Q: What does r2SCAN meta-GGA give for a freestanding 0.59-nm-thick (001)-oriented thin film of tantalum arsenide in I4_1md (4 atomic layers, unlike faces with the top one Ta-terminated, with 8.4 O atoms/nm² adsorbed in an ordered layer on the top face, 300 K, current along the more conductive in-plane <100> axis) (remark: not checked against measurements; for the clean film: magnetic here, unlike the bulk, perhaps spuriously)?
A: The ballistic conductance relative to the clean film along the same crystal direction is 1.23.